DFT results

- amorphous InGaZnO4, O atom (bonded to 1 In, 2 Ga and 1 Zn; 2.61 Å from the defect) at an O vacancy holding two H (charge 0; as two H on metals; the missing O was bonded to 3 In and 1 Zn; nearest metals Zn at 1.9 Å, In at 2.2 Å, In at 2.2 Å, In at 2.3 Å and Zn at 3.0 Å): r²SCAN (remark: such values missed their lab check; a learned potential made the glass) ¹⁷O quadrupole coupling C_Q (eQV_zz/h) 1.34 MHz, electric field gradient asymmetry parameter 0.84